Simulation summary

formula  space group  method  result
Pd4Cu3Sb  Pmma, no. 51  r2SCAN meta-GGA  closest Pd–Cu contact distance 2.65 Å; closest Pd–Sb contact distance 2.69 Å
KYMgBr6  P-31c, no. 163  r²SCAN+rVV10  closest Mg–Br contact distance 2.68 Å; closest Y–Br contact distance 2.79 Å; closest K–Br contact distance 3.22 Å
KHg2GaBr4  Fddd  r²SCAN+rVV10  closest Ga–Br contact distance 2.33 Å; closest K–Br contact distance 3.23 Å; minimum Hg–Hg interatomic distance 3.89 Å
Tl4Zn3F10  I4/mmm, no. 139  r2SCAN meta-GGA  closest Zn–F contact distance 1.99 Å; closest Tl–F contact distance 2.90 Å